Simulation summary

| crystal | space group | system | functional | result |
|---|---|---|---|---|
| MoO₃ | Pc, No. 7 | n-type conduction | HSE06 + SOC | highest power factor over relaxation time (300 K) 20 ×10¹⁰ W/(m K² s); highest power factor over relaxation time (600 K) 42 ×10¹⁰ W/(m K² s); highest power factor over relaxation time (900 K) 53 ×10¹⁰ W/(m K² s) |
| CaSr₂BaSb₂O | I4mm, No. 107 | at 300 K | r²SCAN+rVV10 | frequency below which heat is carried (50%) 42 cm-1; frequency below which heat is carried (90%) 130 cm-1 |
| CuTi4S8 | F-43m | - | r2SCAN meta-GGA | highest phonon energy 50 meV |
| AgVS₂O₈ | R-3, No. 148 | - | r²SCAN+U | nearest neighbours (S–O) 1.45 Å; nearest neighbours (V–O) 2.01 Å; nearest neighbours (Ag–O) 2.78 Å |